Computed values

When InAl5Sb6 (C222) is calculated with PBEsol, the formation energy from the elements is -0.1 eV atom⁻¹. We ran RPA@r2SCAN on wurtzite SiGe and found that its formation energy from the elements is 0.0 eV atom⁻¹. We ran r2SCAN on K2CdThTe3S (Pm, #6) and found that its formation energy from the elements is -1.3 eV atom⁻¹. When Sc2AsO2 (I4/mmm, #139) is calculated with mBEEF (remark: doubtful: it includes the strain energy of another functional's geometry), the formation energy from the elements is -2.7 eV atom⁻¹. We ran r2SCAN+D3(BJ) on VAlO2 (R-3m) (remark: doubtful: the cells may be in different spin or electronic states, so their differences needn't come from the stated change) and found that its formation energy from the elements is -2.1 eV atom⁻¹. We ran PBEsol on MgGe2 (R-3m, #166) and found that its formation energy from the elements is -0.1 eV atom⁻¹. When Y3Ni2Au (P4/mmm, #123) is calculated with MACE-MPA-0 (machine-learned potential), the formation energy from the elements is -0.5 eV atom⁻¹. We ran SCAN+rVV10 on SnPb3 (R3m, #160) (remark: doubtful: it includes the strain energy of another functional's geometry) and found that its formation energy from the elements is 0.1 eV atom⁻¹. We ran HSE06 on Hg2Zn2SeS3 (C2) and found that its formation energy from the elements is -0.6 eV atom⁻¹. When HfTi2SSe5 (P3m1, #156) is calculated with mBEEF (remark: doubtful: it includes the strain energy of another functional's geometry), the formation energy from the elements is -1.3 eV atom⁻¹. When CrGa2Te4 (P-3m1, #164) is calculated with HSE06 (remark: doubtful: it includes the strain energy of another functional's geometry), the formation energy from the elements is -0.4 eV atom⁻¹. We ran BLYP on Ag4TiTe4 (I-42m, #121) and found that its formation energy from the elements is -0.3 eV atom⁻¹.